Computed values

Calculations on La2BiO2 [I4/mmm] (+1.12% shear strain between [001] and [100]) with HSE06 yield a theoretical band gap of 0.00 eV.